Calculations on diffusion of the interstitial F along the (101) twin boundary in C54 TiSi2 (with a the shortest axis and c the longest) with r²SCAN (remark: not checked against measurements; some host atoms leave their sites in the lowest form) yield a segregation energy relative to the same defect in bulk TiSi2 (negative = favourable) of -0.33 eV.